crystal & symmetry & system & method & remark & result \\
\hline
CGe3Si2 & Imm2 & - & HSE06 hybrid DFT & doubtful & theoretical energy band gap 0.23 eV \\
AlPdTa & I4mm & - & GGA-PBEsol & - & B0 191 GPa \\
AlAs2B & P-4m2 & -1.5% biaxial strain in the (001) plane & MGGAC & - & theoretical Eg (direct) 1.361 eV \\
Bi2O2S & P-3m1 & +1% biaxial strain in the (0001) plane & GGA-PBEsol & - & theoretical energy band gap 1.58 eV \\